Computed values

HSE06 run on HfZrSi4C6 (No. 8) finished: mean Zr–neighbor distance (4 nearest neighbors) = 2.176 Å, mean Hf–neighbor distance (4 nearest neighbors) = 2.158 Å